Computed values

At the r²SCAN level, Na(Ti) (7-fold site) in Ti3B4 in C2/m, No. 12 (1 out of 15) shows an energy of substitution of 5.00 eV.

At the PET-OMat-S (machine-learned potential) level, Gd(Cd) in B1 CdSe (1 out of 16) shows an energy of substitution of -3.46 eV.

According to PBEsol, Al(Ge) in ordered Hf0.5Ti4.5Ge3 in P312, No. 149 (1 out of 12) has an energy of substitution of 1.26 eV.

At the MACE-MPA-0 (machine-learned potential) level, Re(Ta) in A15 Ta3Au (1 out of 24) shows an energy of substitution of -0.09 eV.

At the PBEsol level, Cd(Cu) (site 2 of 3) in ScCu2InO4 in C2/m, No. 12 (1 out of 8) shows an energy of substitution of 0.41 eV.

According to PBEsol, Zn(Ni) in TiNiAl2 in P3m1, No. 156 (1 out of 9) has an energy of substitution of 0.84 eV.

At the HSE06 level, Pt(Mg) (3-fold site) in low-pressure Mg3BN3 (1 out of 24) (remark: doubtful: it includes the strain energy of another functional's geometry) shows an energy of substitution of 4.38 eV.

According to PBEsol, Ga(Al) (next to 2 Co and 6 Ru) in Ru2CoAl3 in Fmmm, No. 69 (1 out of 12) has an energy of substitution of 0.60 eV.

According to r²SCAN+D3(BJ), Cd(Zn) (site 2 of 4) in Hg2Zn4S3Se3 in P1, No. 1 (1 out of 8) (remark: doubtful: it includes the strain energy of another functional's geometry) has an energy of substitution of 0.24 eV.

According to MACE-MPA-0 (machine-learned potential), Co(Ni) (site 1 of 4) in Ti4Ni4Ge3Si5 in Pm, No. 6 (1 out of 8) has an energy of substitution of 0.07 eV.

At the MACE-MPA-0 (machine-learned potential) level, K(La) in T′-phase La2CuO4 (1 out of 10) shows an energy of substitution of 7.82 eV.

At the SevenNet-l3i5 (machine-learned potential) level, Si substituting for P (site 4 of 4) in B3P2Sb in P3m1 (1 in 16) shows an energy of substitution of 0.88 eV.

According to MS0, In(Zn) in Sr2Zn2Sb2O in P63/mmc, No. 194 (1 out of 12) (remark: doubtful: it includes the strain energy of another functional's geometry) has an energy of substitution of 1.14 eV.

At the PBEsol level, Br(O) (5-fold site) in orthorhombic LaVO3 (1 out of 24) (remark: not the ground state) shows an energy of substitution of 6.01 eV.

According to PBEsol, S substituting for O (next to 2 B) in YBO2Se in Cmc21 (1 in 12) has an energy of substitution of 3.98 eV.

According to r²SCAN, Mg(Al) in TiCu2Al in Fm-3m, No. 225 (1 out of 8) has an energy of substitution of 0.94 eV.

At the WC level, O(N) in Ta4Al2CN in P-3m1, No. 164 (1 out of 4) (remark: doubtful: it includes the strain energy of another functional's geometry) shows an energy of substitution of -0.02 eV.

At the PBEsol level, Pb(Bi) in Ti4MoBi in C2/m, No. 12 (1 out of 6) shows an energy of substitution of 0.18 eV.

At the rVV10 level, Ga(V) (site 2 of 2) in TaV2SnS8 in P2/m, No. 10 (1 out of 4) shows an energy of substitution of 1.34 eV.

At the AM05 level, Sn substituting for Al (site 1 of 2) in TiPd4Al3 in R-3m (1 in 12) (remark: doubtful: it includes the strain energy of another functional's geometry) shows an energy of substitution of 1.19 eV.

According to HSE06, O substituting for C (site 2 of 3) in Ti4W4C5 in R3m (1 in 10) has an energy of substitution of -1.55 eV.

According to r²SCAN, Al(In) (site 2 of 4) in ordered BaIn2.5Ga1.5 in C222, No. 21 (1 out of 15) has an energy of substitution of 0.37 eV.

According to HSE06, Ni(Pt) in Rh7Pt in Fm-3m, No. 225 (1 out of 4) has an energy of substitution of 0.63 eV.

According to rMS-RPBEl, Ag(Mg) in CaMg2Ir in Cmcm, No. 63 (1 out of 16) (remark: doubtful: it includes the strain energy of another functional's geometry) has an energy of substitution of 0.53 eV.